Computed values

ordered PbS0.2Te0.8(11-20) surface [R-3m], film thickness 9.0 Å / hybrid DFT (HSE06) / surface energy γ 0.22 J/m²
CaMgPt2Al2(10-10) surface [P-3m1], film thickness 15.2 Å / MS-B86bl / E_vac − E_F 4.14 eV
Rb6Li2Ag4Bi3Sb [Cm] / DFT (r2SCAN) (remark: doubtful: the cell and its end members may not have kept one structure) / alloy formation enthalpy from the Pm parent compounds Rb3LiAg2Bi2 and Rb3LiAg2Sb2 -0.262 meV per atom
Sr2P [R-3m], (11-20) surface, 8.9 Å film / vdW-DF (remark: doubtful: it includes the strain energy of another functional's geometry) / surface energy γ 0.64 J/m²
MoO3-II [P21/m], Lu substituting for Mo, 1 in 8 / optB88-vdW / total spin moment m_s of the cell 3 μ_B / maximum local spin moment 1.395 μ_B
MgW4Ir5(110) surface [P4/mmm], film thickness 5.9 Å / DFT (r2SCAN) (remark: doubtful) / N(E) within ~0.2 eV of E_F 0.720 states/eV per atom
LaZnAl [Pnma], neutral point defect Vac_Al, supercell of 24 atoms / vdW-DF3-opt1 / N(E) within ~0.4 eV of E_F 0.681 states/eV per atom
Ba4BiTeO [P2_1/m], neutral point defect Vac_Ba (14-fold site), 28-site supercell, all Δμ = 0 relative to the elemental phases / hybrid DFT (HSE06) (remark: doubtful: it includes the strain energy of another functional's geometry) / E_f -0.38 eV
In4Al3P3As4 [Cm], point defect Hg_Al (site 2 of 3), 1 out of 9 / GAM (remark: doubtful: the moment doesn't fit the electron count, so bands are partly filled on this k-mesh) / total spin moment m_s of the cell 0.502 μ_B / maximum local spin moment 0.067 μ_B
Ta2RuCoSi2 [R-3m], neutral H interstitial, 24-atom cell / DFT (PBEsol) / N(E) within ~0.4 eV of E_F 0.653 states/eV per atom
Ga2BP3 [Cm] / DFT-LDA / calculated electronic band gap 0.75 eV
Pb2Cd2SnSe5 [R-3m], (11-20) surface, 8.4 Å film / DFT (PBEsol) / surface energy γ 0.34 J/m²
Cu2P [P4/nmm], (101) surface, 12.2 Å film / vdW-DF-C09 / calculated electronic band gap 0.00 eV
matlockite-type BiOCl, two-dimensional crystal, 1L / DFT-LDA / cleavage energy E_cl 0.37 J/m²
BaAgSn [P4/nmm], (100) surface, 9.7 Å film / DFT (PBEsol) / surface energy γ 0.64 J/m²
Ir3Rh [P4/mmm], neutral Ir vacancy (next to 12 Ir), 32-atom cell / r2SCAN+SOC / N(E) within ~0.4 eV of E_F 1.035 states/eV per atom
ordered Hg0.5Zn0.5S0.5Te0.5 [P-4m2], point defect Al_Hg, 25% Al-doped / DFT (r2SCAN) / lattice parameter a 4.249 Å / lattice constant c 11.89 Å / average distance from the dopant site to its 4 nearest neighbors 2.451 Å / relative change in volume per atom -0.836 %
CuAgIn2Sb2S8 [Imm2] / hybrid DFT (HSE06) / N(E) within ~0.4 eV of E_F 0.253 states/eV per atom / alloy formation enthalpy from the Imma parent compounds AgInSbS4 and CuInSbS4 4.948 meV per atom
Mn6Co6WGe5 [Cm], two solute atoms near each other / AM05 / N(E) within ~0.4 eV of E_F 0.908 states/eV per atom / degree of spin polarisation around E_F -8.99 % / total spin moment m_s of the cell 26.42 μ_B / maximum local spin moment 2.641 μ_B
MgAgCl3(11-20) surface [R-3], film thickness 13.0 Å / r2SCAN+D3(BJ) / EA 3.81 eV
HfPtZn [P-62m], V substituting for Hf, 16.7% V / rMS-RPBEl / N(E) within ~0.4 eV of E_F 0.641 states/eV per atom / total spin moment m_s of the cell 0.000 μ_B / maximum local spin moment 0.000 μ_B
LaAuCu2 [R3m] / hybrid DFT (HSE06) (remark: doubtful: it includes the strain energy of another functional's geometry) / E_form -0.36 eV per atom
TlPtAsO6 [P312] / DFT (r2SCAN) / cell volume per atom 11.7 Å^3/atom
Ta3Ru4Ga [C2/m] / hybrid DFT (HSE06) / N(E) within ~0.4 eV of E_F 0.455 states/eV per atom